DFT results

Er3Rh2Ge3 (Cmcm) was studied in DFT (r2SCAN), where its shear modulus of elasticity equals 55 GPa and its Young's modulus equals 142 GPa.
BaSr2Ca2Si2N6 (C2/c) was studied in an estimate of Ce³⁺'s light (r2SCAN+U ΔSCF and a learned potential's force constants, scaled to measurement), where its estimated Ce³⁺ 5d→4f emission energy equals 0.91 eV.
rhombohedral InSe was studied in DD-r2SCANH with spin-orbit coupling, where its bandgap difference (lowest direct − fundamental, DD-r2SCANH) equals 0.00 eV.
MgSnN2 (R-3m) was studied in r2SCAN+rVV10, where its formation energy equals -0.5 eV/atom.
Ba6BiAl(BO3)6 (P-3m1) was studied in r2SCAN+rVV10, where its formation energy equals -2.9 eV/atom.
Pd2Cu9Zn5Sb2 (P4mm) was studied in DFT (r2SCAN), where its calculated density equals 8.91 g/cm3, its signed distance to the hull of all other phases (positive above) equals 40 meV/atom, its cohesive energy per atom equals 3.23 eV/atom and its total density of states (TDOS) at EF equals 0.31 per eV per atom.
Al12Mo12O35N (Cm) was studied in r2SCAN+U (remark: the magnetic order is undecided), where its max. atomic moment equals 1.74 Bohr magnetons and its net magnetization equals 0.02 T.
Na2Mo2O7 (Cmce) was studied in DFT (r2SCAN), where its magnetic moment per atom equals 0.0 μB per atom.
Within DFT (r2SCAN), the (110) face of La2Re2O (Fd-3m) is found to have a surface energy of 1.2 J m-2.
Within DFT (r2SCAN), CaTi2Nb4N10 (P21/m) is found to have a calculated density of 5.25 g/cm3, a signed distance to the hull of all other phases (positive above) of 72 meV/atom and a cohesive energy per atom of 6.25 eV/atom.
SrLaCoRuSi2 (P-4m2) was studied in DFT (r2SCAN), where its calculated density equals 5.38 g/cm3, its cohesive energy per atom equals 4.96 eV/atom and its total density of states (TDOS) at EF equals 0.506 per eV per atom.
Pb2Al6SnSi6O24 (P-3) was studied in DFT (r2SCAN), where its calculated density equals 3.86 g/cm3, its signed distance to the hull of all other phases (positive above) equals 22 meV/atom and its cohesive energy per atom equals 6.12 eV/atom.
RbCa23BiZr3O32 (Amm2) was studied in r2SCAN0, where its calculated density equals 3.78 g/cm3 and its signed distance to the hull of all other phases (positive above) equals 33 meV/atom.
NaBiTi2O6 (I4mm) was studied in a fit to the RPA's screening (on r2SCAN's bands), where its range-separation parameter of the model dielectric function equals 1.36 Å⁻¹.
ordered PtTe1.5S0.5 (P63mc) was studied in r2SCAN+rVV10, where its theoretical E_gap equals 0.0 eV.
Ba3Ge2O4 (R-3m) was studied in G0W0 from r2SCAN (with r2SCAN's spin-orbit coupling added), where its theoretical lowest direct G₀W₀ quasiparticle gap including SOC equals 0.74 eV and its lowest direct bandgap relative to the fundamental bandgap (one-shot GW with spin-orbit interaction) equals 0.00 eV.
The (001) face of Zr3H5 (C2/m) was studied in DFT (r2SCAN), where its surface energy equals 1.4 J m-2.
K6FeSb5S12 (C2) was studied in r2SCAN+rVV10, where its average volume per atom equals 29 Å³ per atom.
Y3SiTe2 (C2/m) was studied in DFT (r2SCAN), where its magnetic moment per atom equals 0.0 μB per atom.
Within r2SCAN, against HSE06's band edges, K in an interstitial position (K_i) in CaYScO4 (Pnma) is found to have an EC − ED of 0.31 eV and a depth ΔE of the deepest defect level from the closer of Ec and Ev of 0.31 eV.
The (110) face of Ni6IrCu (Fm-3m) was studied in DFT (r2SCAN), where its work function equals 4.6 eV.
Within hybrid DFT (HSE06), Mg4CuZn4AlSi10P20 (I-4) is found to have a theoretical E_gap of 1.6 eV.
HgBeO2 (I-4m2) was studied in r2SCAN+rVV10, where its average volume per atom equals 12 Å³ per atom.
K4BaCu6O12 (Cmmm) was studied in r2SCAN+U, where its average volume per atom equals 17 Å³ per atom.